Computed values

InGaZnO4 in the amorphous state, O atom (of a hydroxyl; neighbours Ga at 1.98 Å (which has 5 O), In at 2.20 Å (6 O), Zn at 2.30 Å (5 O); H at 0.969 Å; 0.97 Å from the defect) at interstitial H (charge +1; as a hydroxyl; nearest metals Zn at 2.5 Å, Ga at 2.5 Å, In at 2.6 Å, Zn at 2.6 Å and In at 2.9 Å), broadening of 1 eV, energy axis shifted so the ZnO peak matches experiment
functional: r²SCAN with a full core hole
remark: such values missed their lab check; a learned potential made the glass; includes a lasting rearrangement of the glass
leading-edge position of the O K-edge XAS at σ_abs = 0.25 Mb: 533.48 eV
spectral centroid Ec of the oxygen K-edge absorption in the range 528 to 548 eV: 539.37 eV
photon energy of the 1st of 2 absorption maxima at the oxygen K edge: 536.2 eV
hν at the 2nd of 2 O K-edge absorption maxima: 539.2 eV

a-In–Ga–Zn–O with cation ratio In:Ga:Zn = 3:1:2, O atom (neighbours Zn at 1.89 Å (which has 4 O), In at 2.06 Å (5 O), In at 2.14 Å (5 O), In at 2.52 Å (6 O); 3.4 Å from the defect) at an O vacancy (charge 0; the missing O was bonded to 2 In, 1 Ga and 1 Zn; nearest metals In at 1.5 Å, In at 1.7 Å, Ga at 2.3 Å, Zn at 2.9 Å and Ga at 3.4 Å), broadening of 1 eV, energy axis shifted so the ZnO peak matches experiment
functional: LAK with a full core hole on r²SCAN geometries
remark: such values missed their lab check; a learned potential made the glass; includes a lasting rearrangement of the glass
leading-edge position of the O K-edge XAS at σ_abs = 0.25 Mb: 531.40 eV
spectral centroid Ec of the oxygen K-edge absorption in the range 528 to 548 eV: 538.60 eV
photon energy of the 1st of 4 absorption maxima at the oxygen K edge: 533.7 eV
hν at the 2nd of 4 O K-edge absorption maxima: 537.6 eV
O K-edge absorption peak energy (3rd of 4 peaks): 540.6 eV
energy of the 4th of 4 peaks in the oxygen K-edge X-ray absorption spectrum: 547.2 eV

a-In–Ga–Zn–O with cation ratio In:Ga:Zn = 3:1:1, O atom (neighbours Ga at 1.85 Å (which has 4 O), Zn at 1.95 Å (4 O), In at 2.24 Å (6 O), In at 2.30 Å (5 O)), quenched sample no. 4, free of defects, convolved with a 1 eV broadening function, energies calibrated on the observed peak of ZnO
functional: r²SCAN with half a core hole
remark: such values missed their lab check; a learned potential made the glass
leading-edge position of the O K-edge XAS at σ_abs = 0.25 Mb: 532.03 eV
spectral centroid Ec of the oxygen K-edge absorption in the range 528 to 548 eV: 538.94 eV
photon energy of the 1st of 4 absorption maxima at the oxygen K edge: 534.8 eV
hν at the 2nd of 4 O K-edge absorption maxima: 537.3 eV
O K-edge absorption peak energy (3rd of 4 peaks): 540.1 eV
energy of the 4th of 4 peaks in the oxygen K-edge X-ray absorption spectrum: 546.8 eV

amorphous In-Ga oxide (In:Ga = 3:1), O atom (of a hydroxyl; neighbours In at 2.08 Å (which has 5 O), In at 2.19 Å (6 O); H at 0.970 Å; 0.97 Å from the defect) at interstitial H (charge +1; as a hydroxyl; nearest metals In at 2.6 Å, In at 2.6 Å, Ga at 2.8 Å, In at 2.8 Å and In at 3.2 Å), 1 eV broadening, energy scale calibrated to ZnO's measured peak
functional: r²SCAN with half a core hole
remark: such values missed their lab check; a learned potential made the glass; includes a lasting rearrangement of the glass
leading-edge position of the O K-edge XAS at σ_abs = 0.25 Mb: 533.40 eV
spectral centroid Ec of the oxygen K-edge absorption in the range 528 to 548 eV: 539.64 eV
photon energy of the 1st of 3 absorption maxima at the oxygen K edge: 536.2 eV
hν at the 2nd of 3 O K-edge absorption maxima: 538.6 eV
O K-edge absorption peak energy (3rd of 3 peaks): 544.0 eV

a-In–Ga–Zn–O with cation ratio In:Ga:Zn = 4:1:1, O atom (neighbours Zn at 1.98 Å (which has 5 O), In at 2.13 Å (4 O), In at 2.16 Å (6 O), In at 2.22 Å (6 O); 2.96 Å from the defect) at an O vacancy (charge 0; the missing O was bonded to 2 In, 1 Ga and 1 Zn; nearest metals Ga at 1.3 Å, In at 2.0 Å, In at 2.4 Å, Zn at 2.5 Å and In at 3.5 Å), broadening of 1 eV, energy axis shifted so the ZnO peak matches experiment
functional: r²SCAN with a full core hole
remark: such values missed their lab check; a learned potential made the glass
leading-edge position of the O K-edge XAS at σ_abs = 0.25 Mb: 531.40 eV
spectral centroid Ec of the oxygen K-edge absorption in the range 528 to 548 eV: 538.60 eV
photon energy of the 1st of 6 absorption maxima at the oxygen K edge: 533.5 eV
hν at the 2nd of 6 O K-edge absorption maxima: 535.6 eV
O K-edge absorption peak energy (3rd of 6 peaks): 537.6 eV
energy of the 4th of 6 peaks in the oxygen K-edge X-ray absorption spectrum: 539.4 eV

a-In–Ga–Zn–O with cation ratio In:Ga:Zn = 2:2:1, O atom (neighbours Ga at 1.83 Å (which has 4 O), In at 2.24 Å (6 O), In at 2.24 Å (6 O)), quenched sample no. 2, free of defects, convolved with a 1 eV broadening function, energies calibrated on the observed peak of ZnO
functional: r²SCAN with a full core hole
remark: such values missed their lab check; a learned potential made the glass
leading-edge position of the O K-edge XAS at σ_abs = 0.25 Mb: 531.99 eV
spectral centroid Ec of the oxygen K-edge absorption in the range 528 to 548 eV: 538.11 eV
photon energy of the 1st of 3 absorption maxima at the oxygen K edge: 533.7 eV
hν at the 2nd of 3 O K-edge absorption maxima: 539.1 eV
O K-edge absorption peak energy (3rd of 3 peaks): 544.8 eV

a-In–Ga–Zn–O with cation ratio In:Ga:Zn = 5:1:6, O atom (of a hydroxyl; neighbours Zn at 2.12 Å (which has 4 O), Zn at 2.18 Å (4 O), In at 2.22 Å (5 O); H at 0.972 Å; 0.97 Å from the defect) at interstitial H (charge +1; as a hydroxyl; nearest metals Zn at 2.5 Å, Zn at 2.6 Å, In at 2.7 Å, In at 3.0 Å and Zn at 3.3 Å), broadening of 1 eV, energy axis shifted so the ZnO peak matches experiment
functional: r²SCAN with half a core hole
remark: such values missed their lab check; a learned potential made the glass
leading-edge position of the O K-edge XAS at σ_abs = 0.25 Mb: 533.43 eV
spectral centroid Ec of the oxygen K-edge absorption in the range 528 to 548 eV: 539.84 eV
photon energy of the 1st of 2 absorption maxima at the oxygen K edge: 536.5 eV
hν at the 2nd of 2 O K-edge absorption maxima: 539.7 eV

a-In–Ga–Zn–O with cation ratio In:Ga:Zn = 1:1:4, O atom (neighbours Zn at 2.01 Å (which has 4 O), In at 2.15 Å (5 O), In at 2.16 Å (6 O), Zn at 2.18 Å (5 O)), quenched sample no. 2, free of defects, convolved with a 1 eV broadening function, energies calibrated on the observed peak of ZnO
functional: r²SCAN with a full core hole
remark: such values missed their lab check; a learned potential made the glass
leading-edge position of the O K-edge XAS at σ_abs = 0.25 Mb: 531.30 eV
spectral centroid Ec of the oxygen K-edge absorption in the range 528 to 548 eV: 538.34 eV
photon energy of the 1st of 4 absorption maxima at the oxygen K edge: 533.3 eV
hν at the 2nd of 4 O K-edge absorption maxima: 537.8 eV
O K-edge absorption peak energy (3rd of 4 peaks): 540.3 eV
energy of the 4th of 4 peaks in the oxygen K-edge X-ray absorption spectrum: 544.6 eV

a-In-Zn-O (cation ratio In:Zn = 1:1), O atom (neighbours In at 2.11 Å (which has 5 O), In at 2.30 Å (6 O), In at 2.31 Å (6 O), Zn at 2.45 Å (5 O)), quenched sample no. 2, free of defects, convolved with a 1 eV broadening function, energies calibrated on the observed peak of ZnO
functional: r²SCAN with a full core hole
remark: such values missed their lab check; a learned potential made the glass
leading-edge position of the O K-edge XAS at σ_abs = 0.25 Mb: 530.75 eV
spectral centroid Ec of the oxygen K-edge absorption in the range 528 to 548 eV: 537.58 eV
photon energy of the 1st of 2 absorption maxima at the oxygen K edge: 533.2 eV
hν at the 2nd of 2 O K-edge absorption maxima: 537.3 eV

a-In–Ga–Zn–O with cation ratio In:Ga:Zn = 2:1:2, hydroxyl's O at interstitial H (charge +1)
functional: LAK with a full core hole on r²SCAN geometries
remark: such values missed their lab check; a learned potential made the glass; some sites aren't minima in HSE06; some sites include a lasting rearrangement of the glass
O K-edge XAS leading-edge position at a cross section of 0.25 Mb, averaged across 14 absorbing sites, with 1 eV broadening and energies calibrated to the measured ZnO peak: 533.44 eV
oxygen K-edge X-ray absorption threshold, lowest of 14 sites, taken where the cross section reaches 0.25 Mb with 1 eV broadening and calibration against the measured peak of ZnO: 532.65 eV
14-site maximum of the O K-shell photoabsorption threshold Eth (0.25 Mb crossing, 1 eV smearing, calibrated to the experimental ZnO peak position): 534.50 eV
site-to-site variation in the oxygen K-edge onset (1σ, 14 sites): 0.54 eV
mean E_onset at the O K edge (3 sites bonded to 2 In + 1 Zn, threshold 0.25 Mb, broadening 1 eV, calibrated to expt. ZnO peak): 532.96 eV
mean E_onset at the O K edge (3 sites bonded to 1 In + 1 Zn, threshold 0.25 Mb, broadening 1 eV, calibrated to expt. ZnO peak): 533.43 eV

a-In–Ga–Zn–O with cation ratio In:Ga:Zn = 1:2:1, O atom (neighbours Ga at 1.84 Å (which has 5 O), Ga at 1.87 Å (5 O), In at 2.08 Å (5 O)), quenched sample no. 3, free of defects, convolved with a 1 eV broadening function, energies calibrated on the observed peak of ZnO
functional: LAK with a full core hole on r²SCAN geometries
remark: such values missed their lab check; a learned potential made the glass
leading-edge position of the O K-edge XAS at σ_abs = 0.25 Mb: 532.37 eV
spectral centroid Ec of the oxygen K-edge absorption in the range 528 to 548 eV: 538.95 eV
photon energy of the 1st of 3 absorption maxima at the oxygen K edge: 534.1 eV
hν at the 2nd of 3 O K-edge absorption maxima: 538.2 eV
O K-edge absorption peak energy (3rd of 3 peaks): 540.4 eV

amorphous In-Ga oxide (In:Ga = 1:1), O atom (neighbours In at 2.07 Å (which has 5 O), In at 2.07 Å (6 O), In at 2.08 Å (6 O)), defect-free, quenched sample 2, 1 eV broadening, energy scale calibrated to ZnO's measured peak
functional: r²SCAN with a full core hole
remark: such values missed their lab check; a learned potential made the glass
leading-edge position of the O K-edge XAS at σ_abs = 0.25 Mb: 531.35 eV
spectral centroid Ec of the oxygen K-edge absorption in the range 528 to 548 eV: 538.28 eV
photon energy of the 1st of 3 absorption maxima at the oxygen K edge: 532.7 eV
hν at the 2nd of 3 O K-edge absorption maxima: 539.2 eV
O K-edge absorption peak energy (3rd of 3 peaks): 545.6 eV

a-In-Zn-O (cation ratio In:Zn = 1:3), O atom (neighbours Zn at 1.93 Å (which has 4 O), Zn at 1.94 Å (4 O), Zn at 2.05 Å (4 O), In at 2.26 Å (5 O)), quenched sample no. 1, free of defects, convolved with a 1 eV broadening function, energies calibrated on the observed peak of ZnO
functional: r²SCAN with half a core hole
remark: such values missed their lab check; a learned potential made the glass
leading-edge position of the O K-edge XAS at σ_abs = 0.25 Mb: 531.64 eV
spectral centroid Ec of the oxygen K-edge absorption in the range 528 to 548 eV: 539.03 eV
photon energy of the 1st of 3 absorption maxima at the oxygen K edge: 535.7 eV
hν at the 2nd of 3 O K-edge absorption maxima: 537.3 eV
O K-edge absorption peak energy (3rd of 3 peaks): 545.9 eV

a-In–Ga–Zn–O with cation ratio In:Ga:Zn = 2:1:1, mean spectrum of 8 random O atoms, quenched sample no. 3, free of defects, convolved with a 1 eV broadening function, energies calibrated on the observed peak of ZnO
functional: r²SCAN with a full core hole
remark: such values missed their lab check; a learned potential made the glass
leading-edge position of the O K-edge XAS at σ_abs = 0.25 Mb: 531.59 eV
spectral centroid Ec of the oxygen K-edge absorption in the range 528 to 548 eV: 538.33 eV
photon energy of the 1st of 2 absorption maxima at the oxygen K edge: 533.5 eV
hν at the 2nd of 2 O K-edge absorption maxima: 538.6 eV

Ga2O3 in the amorphous state, O atom (neighbours Ga at 1.82 Å (which has 5 O), Ga at 1.91 Å (5 O), Ga at 2.20 Å (6 O)), quenched sample #4, defects: none, rearranged to lower energy, broadening: 1 eV, energy calibration: measured ZnO peak
functional: LAK with a full core hole on r²SCAN geometries
remark: such values missed their lab check; a learned potential made the glass
leading-edge position of the O K-edge XAS at σ_abs = 0.25 Mb: 532.12 eV
spectral centroid Ec of the oxygen K-edge absorption in the range 528 to 548 eV: 538.51 eV
photon energy of the 1st of 2 absorption maxima at the oxygen K edge: 533.9 eV
hν at the 2nd of 2 O K-edge absorption maxima: 539.4 eV

a-In–Ga–Zn–O with cation ratio In:Ga:Zn = 4:2:3, O atom (neighbours In at 2.05 Å (which has 4 O), In at 2.07 Å (6 O), In at 2.10 Å (5 O); 2.6 Å from the defect) at an O vacancy (charge 0; the missing O was bonded to 1 In, 1 Ga and 1 Zn; nearest metals Ga at 1.5 Å, Zn at 1.6 Å, In at 2.1 Å, In at 3.2 Å and In at 3.4 Å), broadening of 1 eV, energy axis shifted so the ZnO peak matches experiment
functional: LAK with a full core hole on r²SCAN geometries
remark: such values missed their lab check; a learned potential made the glass
leading-edge position of the O K-edge XAS at σ_abs = 0.25 Mb: 531.14 eV
spectral centroid Ec of the oxygen K-edge absorption in the range 528 to 548 eV: 538.44 eV
photon energy of the 1st of 4 absorption maxima at the oxygen K edge: 532.5 eV
hν at the 2nd of 4 O K-edge absorption maxima: 535.8 eV
O K-edge absorption peak energy (3rd of 4 peaks): 538.0 eV
energy of the 4th of 4 peaks in the oxygen K-edge X-ray absorption spectrum: 547.3 eV